Simulation summary

Compound	Space group	Case	Method	Result	experiment
BiNbO$_{4}$	#36	-	HISS	calculated band gap 4.34 eV	BiNbO4 (phase not stated): band gap 2.6 eV
ordered Si$_{0.75}$Ge$_{0.25}$S	#8	-	rVV10	E$_{form}$ -0.45 eV atom⁻¹	-
MgO	Fm-3m	+1.5% uniaxial strain along [111]	HSE06	calculated band gap 6.40 eV	unstrained MgO (rock-salt, Fm-3m): band gap 7.8 eV (approximate)
LaCoP	#109	-	optB88-vdW	E$_{form}$ -1.00 eV atom⁻¹	-
CsRb$_{2}$Bi	#225	-	r²SCAN	cell volume per atom 46.7 Å³ per atom	-
CaPdRuGe$_{2}$	#119	-	rMS-RPBEl	cell volume per atom 18.3 Å³ per atom	-
WSi$_{2}$C$_{3}$	#186	-	r²SCAN	density of states within about 0.4 eV of the Fermi energy 0.272 states/eV per atom	-
CuNbO$_{3}$	#12	(100) biaxial strain, ε$_{∥}$ = +3%, ε$_{⊥}$ = 0	PBEsol	lowest optical phonon frequency at Γ (imaginary shown as negative) 46.64 cm⁻¹	-
Hf2TiZr6Ag3	Cmmm	+3% biaxial strain in the (001) plane	r²SCAN	lattice parameter a 4.588 Å; lattice constant b 13.78 Å; cell parameter along the c axis 8.102 Å; crystal density 8.271 g/cm³; average nearest-neighbor distance ⟨d$_{NN}$⟩ 3.035 Å; shortest Ti nearest-neighbour distance 3.079 Å	-
ScReNi$_{4}$	#216	-	MACE-MPA-0 (machine-learned potential)	speed of sound (longitudinal, polycrystalline) 5.174 km/s; polycrystalline transverse sound velocity 2.389 km/s; Debye temperature from elastic wave velocities 341.3 K	-
LaPtBN	#129	-	PBEsol	C$_{33}$ 362.4 GPa; C$_{44}$ 75.78 GPa; VRH Poisson's ratio 0.296; speed of sound (longitudinal, polycrystalline) 5.346 km/s; polycrystalline transverse sound velocity 2.877 km/s; Debye temperature from elastic wave velocities 395.6 K	-
Cd$_{2}$SnS$_{2}$Te	#156	-	PET-MAD-S 1.6 (machine-learned potential)	cell volume per atom 24.1 Å³ per atom	-
PbFe$_{2}$I$_{6}$	#12	-	HSE06	magnetic moment 0.89 Bohr magnetons per atom	-
CaPtLi$_{2}$	#123	-	WC	calculated band gap 0.00 eV	-
AsP$_{3}$	#1	-	rVV10	cell volume per atom 21.3 Å³ per atom	-
ordered InP$_{0.8}$Sb$_{0.2}$	#119	-	BEEF-vdW	cell volume per atom 28.7 Å³ per atom	-
MgPt$_{2}$Si	#139	-	HSE06	lowest optical phonon frequency at Γ (imaginary shown as negative) -62.62 cm⁻¹	-
CoB	#63	[010], [100] shear strain component = +3.38%	optB88-vdW	density of states within about 0.2 eV of the Fermi energy 0.371 states/eV per atom; Fermi velocity averaged over the Fermi surface 3.068 10⁵ m/s; energy difference ΔE with respect to the unstrained lattice 4.045 meV per atom; shearing stress (τ) 4.915 GPa	-
TaMoS3Se	P3m1	-	HISS+SOC	calculated band gap 0.00 eV	-
HfRuRhIn	#216	-	WC	lowest optical phonon frequency at Γ (imaginary shown as negative) 152.9 cm⁻¹	-
YScV2O8	I-4	-1.5% biaxial strain in the (001) plane	MS-PBEl	calculated band gap 2.76 eV	-
Au$_{3}$Zn$_{2}$	#71	keeping the Au$_{3}$Cu$_{2}$ lattice	r²SCAN	density of states within about 0.2 eV of the Fermi energy 0.240 states/eV per atom	-
Y$_{2}$Ir$_{2}$In	#71	(100) in-plane biaxial strain of -3%	PBEsol	lowest optical phonon frequency at Γ (imaginary shown as negative) 70.76 cm⁻¹	-
SrScZn$_{2}$Ga$_{2}$	#164	-	r²SCAN	C$_{33}$ 89.70 GPa; C$_{44}$ 35.10 GPa; VRH Poisson's ratio 0.202; speed of sound (longitudinal, polycrystalline) 4.794 km/s; polycrystalline transverse sound velocity 2.930 km/s; Debye temperature from elastic wave velocities 349.9 K	-